At the DFT-PBEsol level, the clean AlN(10-10) surface with an adsorbed Mo_2 cluster (lowest form found, unreacted with the surface) (remark: the same calculation in r2SCAN+rVV10 missed its lab check) shows a binding energy per atom against isolated adatoms (positive if bound) of 1.43 eV, an energy to detach one atom as an isolated adatom of 2.87 eV, an energy per atom relative to the bulk metal of 2.74 eV and a binding energy per atom against free atoms (positive if bound) of 4.38 eV.
According to r2SCAN+rVV10, an Sn_5 cluster adsorbed on the α-cristobalite SiO<sub>2</sub>(101) surface at a coverage of 4.9 single silanols/nm² (lowest form found, unreacted with the surface) (remark: this method missed its lab check) has a binding energy per atom against isolated adatoms (positive if bound) of 1.84 eV, an energy to detach one atom as an isolated adatom of 2.31 eV, a binding energy per atom against free atoms (positive if bound) of 2.60 eV and an energy to split into adsorbed clusters of 3 and 2 atoms of 3.76 eV.
According to r2SCAN+rVV10, 2-atom Cu cluster on CH<sub>3</sub>-covered Si(111) with full coverage of one CH<sub>3</sub> on each top-layer Si atom (lowest form found, unreacted with the surface) (remark: this method missed its lab check; an atom lies within the surface; may include a change of the surface itself; includes the cost of raising sunken adatoms to the surface) has a binding energy per atom against isolated adatoms (positive if bound) of -0.74 eV and an energy to detach one atom as an isolated adatom of -1.49 eV.
According to DFT-PBEsol, a 3-atom Rh cluster on TiN(111), with a full layer of O in the places of the next N (lowest form found, unreacted with the surface) (remark: the same calculation in r2SCAN+rVV10 missed its lab check; rests on an intact structure that is metastable against reacting with the surface; an idealized termination) has a binding energy per atom against isolated adatoms (positive if bound) of 0.39 eV, an energy to detach one atom as an isolated adatom of 1.17 eV, an energy per atom relative to the bulk metal of 3.00 eV and a binding energy per atom against free atoms (positive if bound) of 3.68 eV.
According to HSE06+D3(BJ)//r2SCAN+rVV10, Al4 cluster adsorbed on monolayer WS<sub>2</sub> (lowest form found, unreacted with the surface) (remark: the same calculation in r2SCAN+rVV10 missed its lab check; the program warned about an electronic state) has a binding energy per atom against isolated adatoms (positive if bound) of 0.92 eV.
At the DFT-PBEsol level, Mn_3 cluster on the clean distorted cubic TaN(100) surface (lowest form found, unreacted with the surface) (remark: the same calculation in r2SCAN+rVV10 missed its lab check; a much lower form may have been missed; rests on an intact structure that is metastable against reacting with the surface; a soft, vacancy-free slab, unlike the real crystal) shows a binding energy per atom against isolated adatoms (positive if bound) of 0.56 eV, an energy to detach one atom as an isolated adatom of 0.76 eV and a binding energy per atom against free atoms (positive if bound) of 3.09 eV.
At the r2SCAN+rVV10 level, Mo_3 on bare β-Mo<sub>2</sub>N-type tetragonal W<sub>2</sub>N(001) (lowest form found, unreacted with the surface) (remark: this method missed its lab check; rests on an intact structure that is metastable against reacting with the surface; the slab's magnetism may be an artefact; the surface is metastable, as it has a lower form) shows a binding energy per atom against isolated adatoms (positive if bound) of 0.54 eV, an energy to detach one atom as an isolated adatom of 1.16 eV, an energy per atom relative to the bulk metal of 1.28 eV and a binding energy per atom against free atoms (positive if bound) of 4.71 eV.
At the RPBE level, 2-atom Rh cluster on the Ta(110) surface (lowest form found, unreacted with the surface) (remark: the same calculation in r2SCAN+rVV10 missed its lab check) shows a binding energy per atom against isolated adatoms (positive if bound) of -0.10 eV, an energy to detach one atom as an isolated adatom of -0.20 eV, an energy per atom relative to the bulk metal of -1.07 eV and a binding energy per atom against free atoms (positive if bound) of 6.05 eV.
At the r2SCAN+rVV10 level, Ir_5 on clean β-Si<sub>3</sub>N<sub>4</sub>(0001) (lowest form found, unreacted with the surface) (remark: this method missed its lab check; the surface is metastable, as it has a lower form; the flat form isn't level) shows a binding energy per atom against isolated adatoms (positive if bound) of 0.17 eV, an energy to detach one atom as an isolated adatom of -0.19 eV, an energy per atom relative to the bulk metal of 1.40 eV, a binding energy per atom against free atoms (positive if bound) of 6.18 eV and an energy to split into adsorbed clusters of 3 and 2 atoms of -1.31 eV.
According to DFT-PBEsol, a 4-atom Cu cluster on Ru(0001), with a full layer of H in fcc hollows (lowest form found, unreacted with the surface) (remark: the same calculation in r2SCAN+rVV10 missed its lab check; rests on an intact structure that is metastable against reacting with the surface) has a binding energy per atom against isolated adatoms (positive if bound) of 0.42 eV, an energy to detach one atom as an isolated adatom of 0.35 eV, an energy per atom relative to the bulk metal of 0.84 eV, a binding energy per atom against free atoms (positive if bound) of 3.23 eV and an energy to split into adsorbed clusters of 2 and 2 atoms of 0.91 eV.
At the r2SCAN+rVV10 level, W5 cluster adsorbed on monolayer MoSe<sub>2</sub> (lowest form found, unreacted with the surface) (remark: this method missed its lab check; rests on an intact structure that is metastable against reacting with the surface) shows a binding energy per atom against isolated adatoms (positive if bound) of 3.04 eV, an energy to detach one atom as an isolated adatom of 4.12 eV and an energy to split into adsorbed clusters of 3 and 2 atoms of 6.33 eV.
At the r2SCAN+rVV10 level, a 4-atom W cluster on bare ZrN(100) (lowest form found, unreacted with the surface) (remark: this method missed its lab check) shows a binding energy per atom against isolated adatoms (positive if bound) of 1.83 eV, an energy to detach one atom as an isolated adatom of 3.46 eV, an energy per atom relative to the bulk metal of 2.44 eV, a binding energy per atom against free atoms (positive if bound) of 5.91 eV and an energy to split into adsorbed clusters of 2 and 2 atoms of 3.39 eV.
According to r2SCAN+rVV10, a cluster of 4 Sn atoms on graphene (lowest form found, unreacted with the surface) (remark: this method missed its lab check) has a binding energy per atom against isolated adatoms (positive if bound) of 2.00 eV, an energy to detach one atom as an isolated adatom of 3.24 eV, a binding energy per atom against free atoms (positive if bound) of 2.46 eV and an energy to split into adsorbed clusters of 2 and 2 atoms of 3.93 eV.
According to r2SCAN+rVV10, 6-atom Au cluster on the Ag(111) surface (lowest form found, unreacted with the surface) (remark: this method missed its lab check; a larger cell may hold a lower, longer shape) has a binding energy per atom against isolated adatoms (positive if bound) of 0.31 eV, an energy to detach one atom as an isolated adatom of 0.53 eV, an energy per atom relative to the bulk metal of 0.41 eV, a binding energy per atom against free atoms (positive if bound) of 3.41 eV, an energy to split into adsorbed clusters of 4 and 2 atoms of 0.87 eV and an energy to split into adsorbed clusters of 3 and 3 atoms of 0.81 eV.
At the r2SCAN+rVV10 level, Ni6 cluster adsorbed on the bare WC(0001) surface with W termination (lowest form found, unreacted with the surface) (remark: this method missed its lab check; a larger cell may hold a lower, longer shape) shows a binding energy per atom against isolated adatoms (positive if bound) of 0.27 eV, an energy to detach one atom as an isolated adatom of 0.49 eV, an energy per atom relative to the bulk metal of 0.02 eV, a binding energy per atom against free atoms (positive if bound) of 4.82 eV, an energy to split into adsorbed clusters of 4 and 2 atoms of 0.79 eV and an energy to split into adsorbed clusters of 3 and 3 atoms of 0.60 eV.
According to RPBE, 2-atom Co cluster on the Cu(111) surface (lowest form found, unreacted with the surface) (remark: the same calculation in r2SCAN+rVV10 missed its lab check) has a binding energy per atom against isolated adatoms (positive if bound) of 0.28 eV, an energy to detach one atom as an isolated adatom of 0.57 eV, an energy per atom relative to the bulk metal of 1.67 eV and a binding energy per atom against free atoms (positive if bound) of 2.68 eV.